When an Ni atom dissolved interstitially in amorphous CaMgSi2O6 (averaged over the lowest-energy site in each cell) is calculated with DD-PBE0 on r²SCAN geometries (remark: not checked against measurements; a learned potential made the glass), the transition level above valence band (+2/+1) is 4.62 eV and the transition level above valence band (+1/-1) is 5.89 eV.
When an F atom (bonded to Si of the surface) of reacted hexafluorobutadiene (split into C5H3F5 (with CH3 from the slab, with no bond to the surface) and F (on Si)) on amorphous SiO2 with 4.1 Si-CH3 per nm² (coverage 0.69 per nm²) is calculated with HSE06 ΔSCF on r²SCAN+rVV10 geometries (remark: its lab check passed, but had no case like this; one small patch, and a learned potential made the glass; other products may be lower), the core-level F 1s binding energy (from the vacuum level of the adsorbate-free surface, calibrated to one measured line) is 692.31 eV.